Computed values

compound	system	theory	remark	Arrhenius desorption activation energy of the intact molecule at 250 °C [eV]	log10(k_des/s⁻¹) for molecular desorption at 150 °C	log10(k_des/s⁻¹) for molecular desorption at 250 °C	log10(k_des/s⁻¹) for molecular desorption at 350 °C	log10(k_des/s⁻¹) for molecular desorption at 450 °C
W(110) surface covered by half a monolayer of oxygen on triply coordinated sites in a (2×1) pattern	(dimethylamino)trimethylsilane adsorbed, 1.13 nm² cell	transition-state theory on optB88-vdW//r2SCAN+rVV10	not checked against measurements	0.79	8.4	10.2	11.4	12.3